Computed values

Compound, Symmetry, Method, Remark, Energy relative to the C2/m structure [meV/atom]
SbSe2, "P63/mmc, no. 194", LDA, doubtful: it includes the strain energy of another functional's geometry, 181.4
SrP (strontium phosphide), "Fm-3m, no. 225", LDA, doubtful: it includes the strain energy of another functional's geometry, 220.9
TiS2 (titanium sulfide), "P63/mmc, no. 194", HSE06+D3(BJ), doubtful: it includes the strain energy of another functional's geometry, -90.94
diamond (C), -, r²SCAN, -, -177.8
MgZnO2 (magnesium zinc oxide), "P3m1, no. 156", PBEsol, -, 2.17
CuS (copper sulfide), "P63/mmc, no. 194", HSE06, doubtful: it includes the strain energy of another functional's geometry, 132.5
intermetallic CaCu2Sn2, "P4/nmm, no. 129", HSEsol+SOC, doubtful: it includes the strain energy of another functional's geometry, 37.92
zinc-blende InSb, -, PET-MAD-S 1.6 (machine-learned potential), -, -366.6
CdI2-type SiS2, P-3m1, mBEEF, doubtful: it includes the strain energy of another functional's geometry, -167.6
β-O, R-3m, RPA@r2SCAN, doubtful: it includes the strain energy of another functional's geometry, 2.45